crystal; space group; experiment; method; superconducting temperature by isotropic Eliashberg theory [K]
Sr₂GaSn; Amm2; -; isotropic Eliashberg theory in PBEsol; 0.0
CaYMg₂; Fm-3m; -; isotropic Eliashberg theory in PBEsol; 0.0
CaAlSi; P6₃/mmc; CaAlSi (phase not stated): superconducting temperature = 7.8 K; isotropic Eliashberg theory in PBEsol; 3.5
PtHg₄; Im-3m; -; isotropic Eliashberg theory in PBEsol; 0.0
SrRhN; P4₂/mmc; -; isotropic Eliashberg theory in PBEsol; 0.0
Zr2Ge; I4/mcm; -; isotropic Eliashberg theory in PBEsol; 0.0
fluorite-type PtSn₂; -; -; isotropic Eliashberg theory in PBEsol; 0.0
RhBe₆; P-6m2; -; isotropic Eliashberg theory in r2SCAN; 0.2
YScB4; P6/mmm; -; isotropic Eliashberg theory in PBEsol; 0.2
TcSn₂; I4/m; -; isotropic Eliashberg theory in PBEsol; 0.0
PtCuSi; Pnma; -; isotropic Eliashberg theory in r2SCAN; 0.5
ScZn2; P63/mmc; -; isotropic Eliashberg theory in PBEsol; 1.3
Y3GaN; Pm-3m; -; isotropic Eliashberg theory in PBEsol; 0.0
Y₂Pt₂Tl; P4/mbm; -; isotropic Eliashberg theory in PBEsol; 1.1
LuZrRh₂; Fm-3m; -; isotropic Eliashberg theory in PBEsol; 2.4
Sr2Rh5B4; Fmmm; -; isotropic Eliashberg theory in r2SCAN; 6.6